Crystal  Space group  Case  Method  Remark  Result
h-BN  P63/mmc  Y on B's site  r²SCAN+rVV10  -  Bader charge of the Y atom in charge state 0 1.97 e; Bader charge of the Y atom in charge state -1 1.88 e
As2Se3  C2/m  Y on As's site, on the 4i site with 6 Se neighbours at a mean 2.68 Å  r²SCAN+rVV10  this charge state isn't settled  Bader charge of the Y atom in charge state -2 1.87 e